orthorhombic platinum germanide (PtGe2) [Pnnm, no. 58] by r2SCAN+rVV10 → energy of formation -0.33 eV per atom
tetragonal hafnium tin arsenide (Hf2SnAs3) [P-4m2, no. 115] by HSE06 (remark: doubtful: it includes the strain energy of another functional's geometry) → energy of formation -0.69 eV per atom